First-principles data

Task: estimate the r²SCAN result for O-site S neighboring Si-site B (S_O–B_Si) in low quartz (silica) (charge 0, C1 symmetry, atom: the defect's B, with 3 O as neighbours).
Answer: Einstein frequency along the stiffest axis (all other atoms fixed) 1080 1/cm, ν̃_E (intermediate-stiffness axis, all other atoms fixed) 1067 1/cm and Einstein wavenumber along the softest principal axis (all other atoms fixed) 457 1/cm

Q: What does r²SCAN give for Bi on Si's site next to interstitial Si in diamond cubic Si in Fd-3m (charge +1, Cs symmetry, atom: the defect's Si, with 6 Si and 1 Bi as neighbours)?
A: The Einstein frequency along the stiffest axis (all other atoms fixed) is 322 1/cm, the ν̃_E (intermediate-stiffness axis, all other atoms fixed) is 269 1/cm, the Einstein wavenumber along the softest principal axis (all other atoms fixed) is 243 1/cm and the highest single-atom vibrational wavenumber in a 64-site cell with one k-point and all other atoms frozen is 330 1/cm.

Task: estimate the PBEsol at r2SCAN's lattice result for N on C's site next to a vacancy of C in 4H-SiC in P63mc (4H polytype, charge -1, Cs symmetry, atom: the defect's N, with 3 Si as neighbours).
Answer: Einstein frequency along the stiffest axis (all other atoms fixed) 698 1/cm

Q: What does PBEsol at r2SCAN's lattice give for Si on N's site in β-Si3N4 in P63/m (charge +2, C1 but nearly C3 symmetry, atom: the defect's Si, with 1 N and 3 Si as neighbours)?
A: The Einstein frequency along the stiffest axis (all other atoms fixed) is 458 1/cm.

Q: What does r²SCAN give for Al on Hf's site next to interstitial H in HfO2 in Pca21 (charge -2, C1 symmetry, atom: the defect's H, with 3 Hf and 5 O as neighbours)?
A: The Einstein frequency along the stiffest axis (all other atoms fixed) is 1556 1/cm, the ν̃_E (intermediate-stiffness axis, all other atoms fixed) is 1162 1/cm and the Einstein wavenumber along the softest principal axis (all other atoms fixed) is 1087 1/cm.